{"formula": "HfZr2NbN4", "sg": "P4/mmm", "case": "Na substituting for Zr, 1 in 8", "xc": "DFT-PBEsol", "remark": "doubtful", "energy of substitution [eV]": 2.6}
{"formula": "rhombohedral Ge1 S1 Sc2", "sg": "#166", "case": "nitrogen-on-sulfur substitution (NS), on 1 of 7 sublattice sites", "xc": "r²SCAN+rVV10", "remark": "doubtful: it includes the strain energy of another functional's geometry", "energy of substitution [eV]": 1.9}
{"formula": "CaSiN2", "sg": "I-42d", "case": "Bi substituting for Si, 1 in 16", "xc": "DFT-r2SCAN", "energy of substitution [eV]": 7.4}
{"formula": "CrPd9Au2", "sg": "P4/mmm", "case": "Zn substituting for Au, 1 in 4", "xc": "DFT-HSE06", "remark": "not the ground state; doubtful", "energy of substitution [eV]": -1.3}
{"formula": "PtIn2", "sg": "Fm-3m", "case": "Cd substituting for Pt, 1 in 8", "xc": "DFT-PBEsol", "energy of substitution [eV]": 1.7}
{"formula": "monoclinic In1 N6 Sc2 Y3", "sg": "#12", "case": "hafnium-on-yttrium substitution (HfY) (site 1 of 2), on 1 of 9 sublattice sites", "xc": "DFT-PBEsol", "energy of substitution [eV]": -0.8}
{"formula": "antiperovskite Sc3InN", "sg": "#221", "case": "lithium-on-indium substitution (LiIn), on 1 of 8 sublattice sites", "xc": "PET-MAD-S 1.6 (machine-learned potential)", "energy of substitution [eV]": 2.2}
{"formula": "cubic Laves phase TiCo2", "case": "sodium-on-titanium substitution (NaTi), on 1 of 8 sublattice sites", "xc": "DFT-PBEsol", "energy of substitution [eV]": 3.1}
{"formula": "LaAgZn2", "sg": "Fm-3m", "case": "Al substituting for Zn, 1 in 16", "xc": "r²SCAN+SOC", "remark": "doubtful: it includes the strain energy of another functional's geometry", "energy of substitution [eV]": 0.1}
{"formula": "tetragonal Al5 Fe2 Ti1", "sg": "#139", "case": "gallium-on-aluminum substitution (GaAl) (13-fold site), on 1 of 20 sublattice sites", "xc": "DFT-r2SCAN", "remark": "doubtful: the cells may differ in a second way, such as a distortion that only some of them made, so their differences needn't come from the stated change", "energy of substitution [eV]": 0.1}
{"formula": "orthorhombic Ba1 O3 Sn2", "sg": "#29", "case": "nitrogen-on-oxygen substitution (NO) (site 2 of 3), on 1 of 12 sublattice sites", "xc": "rMS-RPBEl", "remark": "doubtful: it includes the strain energy of another functional's geometry", "energy of substitution [eV]": 4.1}
{"formula": "cubic Ag1 Ca2 In1", "sg": "#225", "case": "mercury-on-silver substitution (HgAg), on 1 of 8 sublattice sites", "xc": "PET-OMAD-S (machine-learned potential)", "energy of substitution [eV]": -0.8}
{"formula": "hexagonal NbS2 (niobium disulfide)", "sg": "#187", "case": "phosphorus-on-sulfur substitution (PS) (site 3 of 4), on 1 of 24 sublattice sites", "xc": "r²SCAN+D3(BJ)", "energy of substitution [eV]": 2.0}
{"formula": "monoclinic Cl1 F2 Ge1 Rb1", "sg": "#11", "case": "tellurium-on-chlorine substitution (TeCl), on 1 of 6 sublattice sites", "xc": "r²SCAN+D3(BJ)-ATM", "energy of substitution [eV]": 3.1}
{"formula": "Nb5Cu4Si4", "sg": "I4/m", "case": "Pb substituting for Si, 1 in 12", "xc": "DFT-HSE06", "energy of substitution [eV]": 3.3}
{"formula": "tetragonal Al5 Cu1 Ta2", "sg": "#123", "case": "zinc-on-copper substitution (ZnCu), on 1 of 4 sublattice sites", "xc": "r²SCAN+rVV10", "energy of substitution [eV]": -0.7}